Calculated properties

[r²SCAN] Cu2 La1 Rh1 (Pmmn): states at the Fermi level per eV per atom of its element (La 5d) = 0.62, states at the Fermi level per eV per atom of its element (La 4f) = 0.065, states at the Fermi level per eV per atom of its element (Rh 4d) = 0.29, states at the Fermi level per eV per atom of its element (Cu 3d) = 0.091
[r²SCAN] Al1 Cu1 Pd2 (I4/mmm): states at the Fermi level per eV per atom of its element (Pd 4d) = 0.13, states at the Fermi level per eV per atom of its element (Cu 3d) = 0.099, states at the Fermi level per eV per atom of its element (Al 3p) = 0.32
[r²SCAN] La3Rh4Ga2Si2 (Immm): states at the Fermi level per eV per atom of its element (La 5d) = 0.72, states at the Fermi level per eV per atom of its element (La 4f) = 0.086, states at the Fermi level per eV per atom of its element (Rh 4d) = 0.35, states at the Fermi level per eV per atom of its element (Ga 4s) = 0.030, states at the Fermi level per eV per atom of its element (Ga 4p) = 0.82, states at the Fermi level per eV per atom of its element (Si 3p) = 0.25
[r²SCAN] La1 N1 O2 Sc2 (P-3m1): states at the Fermi level per eV per atom of its element (La 5d) = 0.29, states at the Fermi level per eV per atom of its element (La 4f) = 0.084, states at the Fermi level per eV per atom of its element (Sc 3d) = 0.29, states at the Fermi level per eV per atom of its element (O 2p) = 0.034, states at the Fermi level per eV per atom of its element (N 2p) = 0.019